Calculated properties

LAK on r2SCAN geometries gives an In atom (bonded to 6 O; 3.89 Å from the defect) at an O vacancy (charge 0; the missing O was bonded to 1 In, 1 Ga and 2 Zn; nearest metals Ga at 1.7 Å, In at 1.8 Å, Zn at 2.5 Å, Zn at 2.6 Å and Ga at 3.4 Å) in InGaZnO4 quenched into the amorphous state at 270 K ps⁻¹ (remark: such values missed their lab check, which had only other elements; a learned potential made the glass; the sign means little, as η is near 1) a QCC C_Q for In-115 of 180 MHz.